Simulation summary

At the PBE0-D3(BJ) level, the gas-phase reaction SbH2(SiH3) → SbH2 + SiH3 shows a d_reactant(Sb-Si), leaving ligand of 2.574 Å, a total Wiberg-Mayer bond index to the leaving ligand of 1.02, a relaxed stretching force constant of the bond being broken of 138 N/m, a sum of Bader atomic charges over the leaving ligand in the reactant of 0.05 e and a non-ZPE-corrected dissociation energy to fragments in their unrelaxed geometries of 253 kJ mol⁻¹.